First-principles data

Compound  Case  Functional  Remark  Result
oxygen vacancy (V_O) in amorphous InGaZnO<sub>4</sub> quenched at 270 K/ps  averaged across samples, E<sub>F</sub> at the CBM, relative to half the O<sub>2</sub> energy  HSE06 (relaxed in HSE06)  a learned potential made the glass; not checked against measurements  formation energy E^f[X^q] of the lowest-energy site, q = +2 2.19 eV; formation energy E^f[X^q] of the lowest-energy site, q = 0 2.35 eV
interstitial H in amorphous In-Ga-Zn-O with an In:Ga:Zn atomic ratio of 2:3:1  sample #5 (174 atoms), Fermi level at the CBM, relative to ½H<sub>2</sub>  r²SCAN  a learned potential made the glass; not checked against measurements; includes a lasting rearrangement of the glass  formation energy of a hydroxyl with two nearby trapped electrons at the most stable site in charge state -1 0.63 eV